Formula & Symmetry & Case & Functional & Remark & Result \\
\hline
gas-phase dissociative electron attachment e⁻ + Pt(OH)(hfac) → Pt(hfac)⁻ + OH & - & hfac: hexafluoroacetylacetonato & r2SCAN-D4//ωB97X-D3(BJ) & not checked against measurements; a ground state's spin is unsure & thermodynamic threshold (T = 0 K) 1.44 eV \\
Mo3Si & Pm-3n, cubic & La atom occupying a Mo lattice site (La_Mo) & optB86b-vdW on r2SCAN geometries & not checked against measurements & solution energy of La relative to bulk La and bulk Mo 3.51 eV \\
Os & P6_3/mmc, hexagonal & Hf on a lattice site (Hf_Os) & PBEsol on r2SCAN geometries & not checked against measurements & dissolution energy of Hf, referenced to bulk Hf -0.28 eV \\
diamond-cubic Ge & Fd-3m, cubic & C–S defect pair (C_Ge–S_Ge), at the measured lattice, charge +1, spin 1/2, about C3v symmetry, nucleus: Ge with 4 Ge at 2.44 to 2.50 Å, 3.9 Å from the atom with the most spin, mean of 6 alike & HSE06 & the isotropic part lacks core polarization & ⁷³Ge hyperfine principal value A_1 (ordered by increasing magnitude) -3.88 MHz; germanium-73 hyperfine tensor eigenvalue with the middle absolute value -4.01 MHz; largest-magnitude principal value of the ⁷³Ge hyperfine tensor -5.33 MHz \\
bare Mo(110) & - & band of the torsion of CH3 bonded to three Mo (mixed with the rock of CH3 bonded to three Mo; one mode per cell) at the reacting site after the step AlMe3 → AlMe2* + Me*, 1.1 nm² cell & rev-vdW-DF2 & such values missed their lab check in r2SCAN+rVV10; the product may have lower forms & harm. freq. 465 cm^-1 \\
gas-phase reaction Hf(CH3)2Cp2 + cyclo[OSiH2OSiH2OSiH2OSiH2] → Hf(OSiH2OSiH2OSiH2OSiH2(cyclo[CHCHCHCHCH]))(CH3)2Cp & - & second reactant: a molecular model of a siloxane ring of four Si; surface modeled: silica & ωB97X-D3(BJ) & - & change in entropy from reactants to products at 298 K and 1 bar -162.7 J/(mol K); ΔZPE of reaction -4.6 kJ/mol \\
decomposition of SiHI3* into SiI3* and H* over the Mo/Si-terminated (110) facet of MoSi2 in its tetragonal phase & - & - & RPBE//rev-vdW-DF2 & it probably has a faster way to split & forward barrier E_a,fwd, referenced to the adsorbed reactant 0.43 eV; E_TS relative to the gas-phase reactant -0.99 eV \\
2H-MoSe2 & - & Mn atom occupying a Mo lattice site (Mn_Mo) & r2SCAN+rVV10 & this charge state isn't settled & d_NN(Mn–Se) at q = 0 2.44 angstrom; off-centre displacement of the Mn atom at charge 0 0.06 angstrom; d_NN(Mn–Se) at q = -1 2.43 angstrom; off-centre displacement of the Mn atom at charge -1 0.12 angstrom \\
adsorbate-free (111) surface of CoSi2 with Si/Co/Si as its top three atomic layers & - & O atom (in O3Ru; bonded to Ru, and to Si of the surface; O-Ru 2.01 Å, O-surface Si 1.62 Å) of reacted RuO4 (split into O3Ru (on Co and Si) and O (on Co and Si)), adsorption density 0.91 nm⁻² & r2SCAN on r2SCAN+rVV10 geometries & other products may be lower & net Bader charge of the oxygen atom in the ground state -1.25 e; Bader charge on O in the core-hole state, including the charge of the hole -0.83 e; change in adsorbate Bader electron population from the ground state to the core-hole state (overestimates electron transfer) 0.69 \\
HfO2 in the polar orthorhombic Pca2_1 structure with Sr replacing 3.12% of the cations and O vacancies on 1.56% (compensating) and 1.56% (uncompensated) of the O sites & - & at zero stress, single quasirandom Hf31SrO62 supercell without domain walls, tensor axes: 1 long axis, 3 along P (P = 0 in fluorite) & LDA & not checked against measurements & piezoelectric strain coefficient d33 -3.1 pm/V; piezoelectric strain coefficient d31 -0.6 pm/V; piezoelectric strain coefficient d32 -2.2 pm/V; piezoelectric strain coefficient d15 -1.1 pm/V; piezoelectric strain coefficient d24 7.6 pm/V; thin-film piezoelectric coefficient d33,f along c, substrate-clamped -4.15 pm/V \\
Ni at the (11-21)[1-100] symmetric tilt boundary in hexagonal close-packed Ru & - & areal solute density 1.19 atoms/nm² & r²SCAN & this method missed its lab check & minimum segregation energy over all sites, relative to the most stable bulk Ru site (negative if bound) -0.41 eV \\
CO on GaN(0001) covered by Cl at three-quarters of a monolayer, counted per top Ga atom & - & undissociated, 0.95 molecules/nm² & rev-vdW-DF2//r2SCAN+rVV10 & not checked against measurements; distant slab atoms move, so it may depend on the cell's size; the slab has an unscreened polarization field & adsorption energy E_ads (negative = exothermic) -0.08 eV \\
3-atom Co cluster on clean h-La2O3(0001) & - & most favorable lying-down configuration & r2SCAN+rVV10 & - & smallest Co-Co separation within the cluster 2.25 angstrom; shortest bond length to surface O 1.86 angstrom; total Bader charge of the cluster 0.21 e; net Hirshfeld spin moment of the cluster 5.2 Bohr magnetons; adhesion energy relative to the free cluster frozen in its supported geometry (positive = bound) 4.26 eV \\
ZnO (P63mc) with Sr on 1.39% of the Zn sites (5.9×10²⁰ cm⁻³) & - & periodic array of neutral dopants, at the undoped r2SCAN lattice, no spin-orbit coupling & LAK on r2SCAN geometries & not checked against measurements & dopant scattering strength for electrons 0.54 eV from the band edge at scattering vector 0.40 Å⁻¹, as rms matrix element times cell volume 59 eV Å³ \\
gas-phase ligand exchange Cu(P(CH3)3)(acac) + Al(CH3)3 → Cu(P(CH3)3)(CH3) + Al(acac)(CH3)2 & - & acac: acetylacetonate & ωB97X-D3(BJ) & - & change in entropy from reactants to products at 298 K and 1 bar -19.3 J/(mol K); ΔZPE of reaction 3.9 kJ/mol \\
GaAs & F-43m, cubic & decohesion between adjacent (111) planes, complementary Ga- and As-terminated surfaces, initial interplanar distance 2.46 Å at the cleavage plane & r²SCAN & not checked against measurements & maximum traction under rigid separation 17.0 GPa; critical opening δ_c at peak cohesive stress 0.6 angstrom \\